compound, system, method, remark, ΔE_sub [eV]
D03-ordered triiron aluminide, "Cr incorporated on the Fe sublattice (next to 8 Fe), 1 in 24", PBEsol, doubtful, 0.20